With GGA-PBEsol, we obtain for Cu$_2$CaGeS$_4$ (#121) a formation energy of -0.77 eV per atom.

Calculations on VSe2 (Pbca) (on the lattice of HfSe2) with GGA-PBEsol yield a DOS within ~0.4 eV of E$_F$ of 0.643 states/eV per atom, a spin polarisation of the electronic states near the Fermi level of 73.30 % and a largest on-site spin moment of 1.224 Bohr magnetons.

Calculations on AgSn$_2$ (#140) with HSE06 hybrid DFT (remark: without LO-TO splitting) yield a highest optical phonon frequency at Γ of 146 cm^-1.

Calculations on PtNiCuAl$_3$ (#156) ([1$\bar{1}$00] axis strained uniaxially by +1.2%) with r2SCAN+rVV10 (remark: doubtful) yield a total energy per atom referenced to zero strain of 0.509 meV/atom.

With SCAN+rVV10, we obtain for ZrSe$_3$ (#11) (+3% biaxial strain in (001), no Poisson relaxation) a total energy per atom referenced to zero strain of 15.54 meV/atom and an average in-plane normal stress (+ tensile, − compressive) of 3.416 GPa.

With DFT-LDA, we obtain for Co4NiPd3Si4 (I-42m) a DOS within ~0.4 eV of E$_F$ of 1.127 states/eV per atom, a spin polarisation of the electronic states near the Fermi level of -8.62 % and a largest on-site spin moment of 0.110 Bohr magnetons.

With HSE06 hybrid DFT, we obtain for Co$_5$Al$_4$Pb (#123) (remark: without LO-TO splitting) a highest optical phonon frequency at Γ of 440 cm^-1.

With r2SCAN meta-GGA, we obtain for Sr$_4$Ta$_2$O$_9$ (#176) (with the lattice vectors of Ca$_4$Ta$_2$O$_9$) a lowest zone-center optical phonon frequency (negative if imaginary) of -43.09 cm^-1.

Calculations on CaScS$_2$ (#194) with r2SCAN meta-GGA yield a theoretical bandgap of 0.00 eV.

With HSE06 hybrid DFT, we obtain for GaAl2Ge (R3m) a DOS within ~0.2 eV of E$_F$ of 0.228 states/eV per atom and a ⟨v$_F$⟩ of 11.83 10⁵ m/s.

With evGW0@r2SCAN, we obtain for ScInN$_2$ (#65) a theoretical bandgap of 2.04 eV.

With HSE06 hybrid DFT, we obtain for Y$_6$P$_3$Te$_2$S (#12) a theoretical bandgap of 0.00 eV.

Calculations on AlGaTe$_3$ (#9) with r2SCAN meta-GGA yield a polycrystalline longitudinal elastic wave velocity v$_l$ of 3.132 km/s, a transverse elastic wave velocity in the polycrystal of 1.851 km/s and a θ$_D$^el of 191.3 K.

With GGA-PBEsol, we obtain for CdAl$_3$N (#221) a density ρ of 4.809 g cm⁻³, a mean nearest-neighbour distance of 2.248 angstrom, an a of 4.152 angstrom and an average of the 2 shortest interatomic distances from the Al site of 2.076 angstrom.

Calculations on Hf$_2$Zr$_2$S$_3$Se$_5$ (#156) (biaxially strained by +1.5% in the (0001) plane) with rVV10 yield a total energy per atom referenced to zero strain of 4.654 meV/atom and an average in-plane normal stress (+ tensile, − compressive) of 1.961 GPa.

With SCAN, we obtain for VH (#66) a DOS within ~0.2 eV of E$_F$ of 0.288 states/eV per atom and a ⟨v$_F$⟩ of 4.623 10⁵ m/s.

With GGA-PBEsol, we obtain for CsLiSnBr$_6$ (#149) (remark: doubtful) a direction-averaged hole mass m$_h$ (harmonic mean) of 4.387 m_0.

Calculations on Hf2InC (R3m) with r2SCAN+SOC yield an average volume per atom of 17.6 A^3/atom.

Calculations on ZnIn$_3$AsTe$_4$ (#1) with r2SCAN meta-GGA yield a lowest zone-center optical phonon frequency (negative if imaginary) of 54.73 cm^-1.

Calculations on La2ScSbTe6 (Cm) with DFT-LDA yield an average volume per atom of 33.8 A^3/atom.

With PET-MAD-S 1.6 (machine-learned potential), we obtain for K$_2$NaIrH$_6$ (#225) (biaxially strained by +1.6% in the (110) plane) a total energy per atom referenced to zero strain of 1.386 meV/atom and an average in-plane normal stress (+ tensile, − compressive) of 1.015 GPa.

With SevenNet-l3i5 (machine-learned potential), we obtain for SnGe$_5$ (#156) (P = 4.5 GPa) an average volume per atom of 23.9 A^3/atom.

With r2SCAN meta-GGA, we obtain for Ba$_2$NiPt$_2$ (#164) a DOS within ~0.4 eV of E$_F$ of 0.804 states/eV per atom, an ω$_{max}$(Γ) of the simulation cell of 213.1 cm^-1 and a mixing enthalpy with respect to P$\bar{3}$m1 Ba$_2$Ni$_3$ and P$\bar{3}$m1 Ba$_2$Pt$_3$ of -50.56 meV/atom.

With HSE06 hybrid DFT, we obtain for NbRhCo$_4$ (#216) a DOS within ~0.2 eV of E$_F$ of 0.463 states/eV per atom, a spin polarisation of the electronic states near the Fermi level of -57.69 % and a largest on-site spin moment of 2.126 Bohr magnetons.

With LAK, we obtain for MnTiF6 (Fm-3m) (-2% uniaxial strain along [111]) a magnetic moment of 0.62 μB/atom.

Calculations on Na$_2$Li$_2$SnO$_4$ (#12) (+3% [100] uniaxial strain, lateral dimensions fixed) with r2SCAN+D3(BJ) yield an average high-frequency dielectric constant of 2.942 and an isotropically averaged refractive index n(λ → ∞) of 1.715.

Calculations on AlVO$_4$ (#12) with r2SCAN meta-GGA yield a formation energy of -2.85 eV per atom.

With GGA-PBEsol, we obtain for BaCd$_3$Te$_4$ (#123) (with the lattice vectors of BaCa$_3$Te$_4$) a DOS within ~0.2 eV of E$_F$ of 0.463 states/eV per atom.

Calculations on InGa$_3$P$_3$Sb (#160) (biaxially strained by +0.5% in the (0001) plane) with r2SCANh yield a theoretical E$_g$^dir of 0.466 eV.

Calculations on In$_3$Al$_2$PSb$_4$ (#160) (+3% biaxial strain in (0001), no Poisson relaxation) with r2SCAN meta-GGA yield a mean nearest-neighbour distance of 2.690 angstrom, a d$_{min}$(P–first shell) of 2.379 angstrom and a distance from P to its farthest first-shell neighbor of 2.738 angstrom.

With HSE06 hybrid DFT, we obtain for BaMnCoP$_2$ (#119) a theoretical bandgap of 0.00 eV.

Calculations on Sn$_2$GePb$_5$ (#156) with HISS (remark: without LO-TO splitting) yield a highest optical phonon frequency at Γ of 181 cm^-1.